Calculated properties

Ge2Ni4Zr3 (P-62m, #189) was studied in r²SCAN, where its ΔE_f equals -0.65 eV/atom.

Ca3Pd8Zn (R3m) was studied in r²SCAN, where its ΔE_f equals -0.57 eV/atom.

Within r²SCAN, AlIr7 (Fm-3m, #225) is found to have a ΔE_f of -0.25 eV/atom.

Within r²SCAN, AuSnZnZr (Pmmm, #47) is found to have a ΔE_f of -0.42 eV/atom.

AlCuSc2 (P4/mmm, #123) was studied in r²SCAN, where its ΔE_f equals -0.38 eV/atom.

InK5Mo4O16 (C2/c, #15) was studied in r²SCAN, where its ΔE_f equals -2.23 eV/atom.

CCoRu2Sc (P4/mmm, #123) was studied in r²SCAN, where its ΔE_f equals -0.29 eV/atom.

When Al2FeO4 (Fd-3m) is measured, the formation enthalpy is -1995.3 kJ/mol, or -2.9543 eV/atom (298 K). Al2FeO4 (Imma, #74) was studied in r2SCAN+U, where its ΔE_f equals -2.79 eV/atom.

Within r²SCAN, Li2IrGa (F-43m) is found to have a ΔE_f of -0.45 eV/atom.

Within r²SCAN, AuFe2Rh (P4/mmm, #123) is found to have a ΔE_f of -0.05 eV/atom.

CaCl4CsLi (P21/m, #11) was studied in r2SCAN+rVV10, where its ΔE_f equals -2.47 eV/atom.

Within r²SCAN, Au3Ti4Zn2 (C2/m, #12) is found to have a ΔE_f of -0.32 eV/atom.

Ba2Mn2NP2 (C2/m, #12) was studied in r²SCAN, where its ΔE_f equals -1.03 eV/atom.

Within r2SCAN+U, Rb2NpCl6 (Fm-3m) is found to have a ΔE_f of -2.23 eV/atom.

Experiment gives H6I2MnN2 (phase not stated) a formation enthalpy of -124.7 kcal/mol (single crystal, 298 K). H6I2MnN2 (C2/m, #12) was studied in r2SCAN+U+rVV10, where its ΔE_f equals -0.59 eV/atom.

Within r²SCAN, FeLaN3 (P21/m, #11) is found to have a ΔE_f of -0.62 eV/atom.

Sc5HfRu6 (Immm) was studied in r²SCAN, where its ΔE_f equals -0.63 eV/atom.

C17H10BrNO4 (P21, #4) was studied in r2SCAN+rVV10, where its ΔE_f equals -0.07 eV/atom.

AgAsCdTe3 (Cc, #9) was studied in r2SCAN+rVV10, where its ΔE_f equals -0.17 eV/atom.

Rh3Ti2Zr (P4/mmm, #123) was studied in r²SCAN, where its ΔE_f equals -0.83 eV/atom.

Within r²SCAN, InZn2 (P63/mmc, #194) is found to have a ΔE_f of 0.07 eV/atom.

Cu5Ge (C2/m, #12) was studied in r²SCAN, where its ΔE_f equals 0.02 eV/atom.

Experimentally, AlTi3 (P63/mmc) has a formation enthalpy of -23.5 kcal/mol (298 K). L12 AlTi3 was studied in r²SCAN, where its ΔE_f equals -0.27 eV/atom.

Within r2SCAN+rVV10, Na3VO2(HIO6)·5H2O (P-1, #2) is found to have a ΔE_f of -1.34 eV/atom.